DFT results

r2SCAN meta-GGA predicts that Rb$_{2}$ThPbSeS$_{3}$ (space group Pm) has an avg. NN distance at the Rb site (6 neighbors) of 3.405 Å.

HSE06 hybrid DFT predicts that Rb$_{3}$Bi$_{3}$Te$_{2}$SSe$_{3}$ (space group Cm) has an avg. NN distance at the Rb site (6 neighbors) of 3.522 Å.

r2SCAN meta-GGA gives RbNaZnS2 (space group C2/c) an avg. NN distance at the Rb site (6 neighbors) of 3.445 Å.